Calculations on the 51R-SiC(101̄1) surface (SiC-terminated, with SiC, SiC, SiC and Si₉C₉ beneath, from the bulk band edges) with r2SCAN meta-GGA yield an ionization potential of 5.98 eV. When SiC (phase not stated) is measured, the ionisation energy is 6.5 eV (approximate value).
With r2SCAN meta-GGA, we obtain for the HgCd₄O₅(310) surface (space group I4/m) (HgCd₄O₅-terminated, with HgCd₄O₅ beneath) a tensile surface stress averaged over directions of 2.4 N/m.
With DD-RSH-CAM, we obtain for an oxygen-site vacancy in thortveitite-type In₂Si₂O₇ (site 2c at 0 0 0.5) (remark: further charges may be stable) a transition level above valence band (+2/0) of 5.31 eV and a transition level below conduction band (+2/0) of 1.21 eV.
With r²SCAN on a learned potential's paths, we obtain for copper hopping between interstitial positions in ilmenite-type CuVO₃ (space group R3̄) (ion charge: 1, path: the easiest) a migration barrier of 0.05 eV.
Calculations on the CuInSnSe₄(100) surface (space group I4̄) (Se-terminated, with half a plane of Se and CuInSn beneath, from the bulk band edges) with r²SCAN+rVV10 yield an ionization potential of 5.84 eV.
With r2SCAN meta-GGA, we obtain for chalcopyrite CdSiAs₂ a nearest neighbours (Si–As) of 2.37 Å and a nearest neighbours (Cd–As) of 2.65 Å.
Calculations on Ca on Zr's site next to Si on Zr's site in monoclinic ZrO2 (space group P21/c) with HSE06 hybrid DFT (remark: some electrons of Ca_Zr–Si_Zr(-3) may be the host's own; some electrons of Si_Zr(-2) may be the host's own) yield a binding energy (positive if they attract) (Fermi level at the conduction band's bottom) of -0.19 eV.
Calculations on the Ba₆Ga₅O(101̄4) surface (space group R3̄c) (Ba-terminated, with Ba and 2 Ga beneath) with r2SCAN meta-GGA yield an outer atoms move out from slab middle (Ba) of -0.07 Å.
With HSE06 hybrid DFT, we obtain for a pair made of germanium-site silicon and oxygen-site nitrogen in tetragonal GeO₂ (remark: N_O–Si_Ge(+4) has rearranged away from the named sites; the host may rearrange around N_O(+4)) a binding energy (positive if they attract) (N_O(+4) + Si_Ge(0) → N_O–Si_Ge(+4)) of 1.71 eV.
With HSE06 hybrid DFT, we obtain for a pair made of an interstitial hydrogen atom and an oxygen-site vacancy in zircon-type ZrSiO₄ (remark: the atom fills the vacancy) a transition level above valence band (+3/+1) of 2.30 eV, a transition level below conduction band (+3/+1) of 4.15 eV, a transition level above valence band (+1/-1) of 5.41 eV and a transition level below conduction band (+1/-1) of 1.05 eV.
With HSE06 hybrid DFT, we obtain for the Na₃AlS₃(100) surface (space group P2₁/c) (S-terminated, with Na beneath, from the bulk band edges) an ionization potential of 5.85 eV.
Calculations on the (010) surface of CsDyZnSe3 (space group Cmcm) (ending in Cs over 2 Se) with r²SCAN+rVV10 (remark: 4f levels left out) yield a tensile surface stress averaged over directions of -0.2 N/m.